First-principles data

Q: What does PET-OMat-S (machine-learned potential) give for Pt2Ni8Ga [C2/m]?
A: The formation energy from the elements is -0.14 eV atom⁻¹.

Task: estimate the HSE result for barium copper sulfide fluoride [P4/nmm].
Answer: formation energy from the elements -2.24 eV atom⁻¹

Task: estimate the SG4 result for BaCu2Si [P63/mmc] (remark: doubtful: it includes the strain energy of another functional's geometry).
Answer: formation energy from the elements -0.29 eV atom⁻¹

Task: estimate the r²SCAN result for RhPt2Zn [I4/mmm].
Answer: formation energy from the elements -0.30 eV atom⁻¹